First-principles data

compound, symmetry, system, method, remark, conduction band minimum below the vacuum level [eV], measured
orthorhombic yttrium indium nitride (Y₄InN₅), Immm, "(0 1 0)-oriented surface, t_film = 4.8 Å", optB88-vdW, -, 2.36, -
Ga3P2As, Imm2, "(100) surface, 7.8 Å film", DFT (PBE), -, 4.08, -
monoclinic GeSi₂, C2/m, "(1 0 0)-oriented surface, slab thickness 11.7 Å, H-passivated", PBE0@PBE, -, 3.02, -
tetragonal ScPO₄, I4̄, "(1 0 0)-oriented surface, t_film = 5.7 Å", PBE0, -, 2.02, -
hexagonal magnesium sulfide (MgS), P6₃mc, "(101̄0)-oriented surface, t_film = 10.5 Å", HSE06@PBE, -, 3.67, -
monoclinic zirconium tin sulfide (ZrSn₂S₆), C2/m, "atomically thin sheet, 1L", rev-vdW-DF2, -, 5.92, -
TeO3, Pnma, "(100) surface, 5.3 Å film", DFT (PBE), -, 7.60, -
rhombohedral SrCaSTe, R3m, "(112̄0)-oriented surface, t_film = 8.8 Å", PBE+D3(BJ), -, 2.37, -
InGaSeTe, R3m, "sheet, 2 layers", HSE06@PBE, doubtful, 4.72, -
orthorhombic hafnium titanium oxide (HfTiO₄), Pmn2₁, "(1 0 0)-oriented surface, t_film = 5.8 Å", vdW-DF-cx, -, 3.57, -
trigonal GeSiCSn, P3m1, "(112̄0)-oriented surface, t_film = 7.4 Å", DFT (PBE), -, 4.53, -
orthorhombic titanium tungsten oxide (TiWO₅), Pmn2₁, "(1 0 0)-oriented surface, t_film = 5.7 Å", DFT (PBE), -, 5.20, -
orthorhombic W₂SSe₃, Pmc2₁, "atomically thin sheet, 2-layer slab", optB88-vdW, doubtful, 4.29, -
orthorhombic Au₂SO₄, Fddd, "atomically thin sheet, 2-layer slab", PBE+D3(BJ), -, 4.37, -
B1 YN, -, "(0 0 1)-oriented surface, t_film = 7.4 Å", r2SCAN meta-GGA, -, 2.52, -
Se2SiO6, P21/c, "(010) surface, 6.5 Å film", DFT-LDA, -, 4.81, -
arsenopyrite-type FeSbS, -, "(0 1 0)-oriented surface, t_film = 11.7 Å", DFT-LDA, doubtful, 4.65, -
orthorhombic Ag2SO4, Fddd, "(010) surface, 8.5 Å film", DFT (PBEsol), -, 4.88, -
zinc-blende AlP, -, "(1 1 0)-oriented surface, t_film = 3.9 Å", r²SCAN+rVV10, -, 3.66, -
GeSe, -, atomically thin sheet, HSE06@PBE, -, 3.21, -
CsCl-type CsI, Pm3̄m, "(1 1 0)-oriented surface, t_film = 6.6 Å", r2SCAN meta-GGA, -, 1.11, CsI (Pm-3m): electron affinity 0.1 eV
ilmenite-type MgTiO₃, -, "(0001)-oriented surface, t_film = 18.5 Å", DFT (PBE), -, 2.31, -
orthorhombic Cs₂PtH₃F₃, Fmm2, "(1 1 0)-oriented surface, t_film = 12.4 Å", DFT (PBEsol), -, 2.99, -
orthorhombic P₂Te₃, Pnma, "(0 1 0)-oriented surface, t_film = 5.8 Å", DFT (PBE), -, 4.47, -
tetragonal ZrO₂, -, "(1 0 0)-oriented surface, t_film = 3.6 Å", vdW-DF, -, 2.88, ZrO2 (phase not stated): electron affinity 2.07 eV
marcasite-type RuAs2, Pnnm, "(010) surface, 6.2 Å film", r2SCAN meta-GGA, -, 4.85, -
rhombohedral mercury zinc sulfide (Hg₄ZnS₅), R3m, "(112̄0)-oriented surface, t_film = 8.3 Å", r²SCAN+D3(BJ), -, 4.77, -
monoclinic rubidium bismuth oxide (RbBiO₂), C2/c, "(0 0 1)-oriented surface, t_film = 7.6 Å", HSE06 hybrid DFT, -, 1.96, -
alpha-cristobalite GeO₂, P4₁2₁2, "(1 0 0)-oriented surface, t_film = 10.0 Å", DFT (PBEsol), -, 5.05, -
Ruddlesden-Popper Ba₂ZrS₄, -, "(1 0 0)-oriented surface, t_film = 12.3 Å", HSE06@PBE, -, 3.20, -
monoclinic In₆Se₃Te₂S, Cm, "atomically thin sheet, 2-layer slab", HSE06@PBE, doubtful, 4.07, -
trigonal Cd₆Te₅Se, P31m, "(101̄0)-oriented surface, t_film = 20.8 Å", DFT (PBE), -, 4.35, -